First-principles data

Task: estimate the GGA-PBEsol result for MgCuH3F [Amm2].
Answer: B<sub>0</sub> 39 GPa